LaCdSi (Cmcm, #63) / PBEsol / electronic DOS in a window of about ±0.4 eV centered on the Fermi energy 0.640 states/eV per atom
Sn₄S₂Se₅Te (P3m1, #156) / rVV10 / electronic DOS in a window of about ±0.4 eV centered on the Fermi energy 0.244 states/eV per atom / Voigt–Reuss–Hill shear modulus 14.51 GPa / E_VRH 38.00 GPa / elastic stiffness coefficient c11 82.28 GPa / elastic stiffness coefficient c12 31.66 GPa / elastic stiffness coefficient c13 20.07 GPa
Hf₂ZrIr₆Pt₃ (C2/m, #12), (001) plane strained biaxially by +1.5% / LDA / electronic DOS in a window of about ±0.4 eV centered on the Fermi energy 0.569 states/eV per atom / energy difference ΔE with respect to the unstrained lattice 13.65 meV/atom / half-trace of the in-plane stress tensor (compression negative) 9.380 GPa
V₆Mo₃Al₂Zn (Immm, #71) / HSE06 / electronic DOS in a window of about ±0.4 eV centered on the Fermi energy 0.682 states/eV per atom